An In atom (bonded to 5 O; 3.74 Å from the defect) at an O vacancy (charge +2; the missing O was bonded to 2 Ga and 1 Zn; nearest metals Zn at 2.8 Å, Ga at 3.0 Å, Ga at 3.1 Å, Ga at 3.1 Å and Zn at 3.1 Å) in amorphous InGaZnO4 of low density (5.24 g/cm³) was studied in LAK on r2SCAN geometries (remark: such values missed their lab check, which had only other elements; a learned potential made the glass; includes a lasting rearrangement of the glass), where its C_Q(¹¹⁵In) equals -328 MHz.